Computed values

compound; space group; system; method; remark; result
HfPdSi; Pnma; (001) surface, 11.3 Å film; r2SCAN; -; "average nearest-neighbor distance 2.558 Å; film thickness (nucleus to nucleus) 9.912 Å; smallest interatomic separation 2.446 Å"
In4GaP2As3; R3m; (11-20) surface, 8.4 Å film; PBEsol; -; "average nearest-neighbor distance 2.520 Å; film thickness (nucleus to nucleus) 7.133 Å; smallest interatomic separation 2.351 Å"
FeNiS4 (iron nickel sulfide); P2/m; (110) facet, t_film = 10.8 Å; LDA; doubtful; "average nearest-neighbor distance 2.156 Å; film thickness (nucleus to nucleus) 9.156 Å; smallest interatomic separation 2.078 Å"
(100) Ga2Al2P3Cl3 surface; C2; t_film = 5.1 Å; PBEsol; -; "average nearest-neighbor distance 2.351 Å; film thickness (nucleus to nucleus) 3.343 Å; smallest interatomic separation 2.293 Å"
(0001) dhcp cobalt surface; P63/mmc; t_film = 6.0 Å; PBEsol; -; "average nearest-neighbor distance 2.434 Å; film thickness (nucleus to nucleus) 3.951 Å; smallest interatomic separation 2.434 Å"
HfZrN2; P-6m2; (11-20) surface, 9.5 Å film; PBE; -; "average nearest-neighbor distance 2.186 Å; film thickness (nucleus to nucleus) 7.925 Å; smallest interatomic separation 2.072 Å"
(11-20) alpha-hafnium surface; -; t_film = 9.6 Å; PBE; -; "average nearest-neighbor distance 3.027 Å; film thickness (nucleus to nucleus) 7.717 Å; smallest interatomic separation 3.010 Å"
(11-20) ScTiCN surface; R3m; t_film = 9.4 Å; PBE; -; "average nearest-neighbor distance 2.047 Å; film thickness (nucleus to nucleus) 7.842 Å; smallest interatomic separation 1.973 Å"
CdZn2Se3 (cadmium zinc selenide); P3m1; (11-20) facet, t_film = 6.2 Å; PBE; -; "average nearest-neighbor distance 2.470 Å; film thickness (nucleus to nucleus) 4.762 Å; smallest interatomic separation 2.415 Å"
CoAl (cobalt aluminide); R-3m; (11-20) facet, t_film = 6.7 Å; PBEsol; -; "average nearest-neighbor distance 2.416 Å; film thickness (nucleus to nucleus) 5.532 Å; smallest interatomic separation 2.335 Å"
(10-10) wurtzite boron phosphide surface; P63mc; t_film = 5.5 Å; PBEsol; -; "average nearest-neighbor distance 1.875 Å; film thickness (nucleus to nucleus) 3.735 Å; smallest interatomic separation 1.836 Å"
NaZnSb (sodium zinc antimonide); -; thin film exposing the (100) face, approx. thickness 11 Å, In instead of the outermost Na; PBEsol; -; "average nearest-neighbor distance 2.821 Å; out-of-plane distance between the outermost atoms 9.421 Å; distance from a substituted site to the nearest host atom in the film 3.054 Å"
GaAl2Sb3 (gallium aluminum antimonide); Cm; (010) facet, t_film = 6.5 Å; PBEsol; -; "average nearest-neighbor distance 2.656 Å; film thickness (nucleus to nucleus) 4.878 Å; smallest interatomic separation 2.639 Å"
Sr4BiSb; I4mm; (100) surface, 7.5 Å film; PBEsol; -; "average nearest-neighbor distance 3.374 Å; film thickness (nucleus to nucleus) 6.313 Å; smallest interatomic separation 3.204 Å"
AlBN2; -; thin film exposing the (11-20) face, approx. thickness 7 Å, Sb instead of the outermost N; PBE; -; "average nearest-neighbor distance 1.687 Å; out-of-plane distance between the outermost atoms 8.277 Å; distance from a substituted site to the nearest host atom in the film 2.351 Å"
(11-20) InBNP surface; P3m1; t_film = 5.1 Å; PBE; -; "average nearest-neighbor distance 1.746 Å; film thickness (nucleus to nucleus) 3.574 Å; smallest interatomic separation 1.388 Å"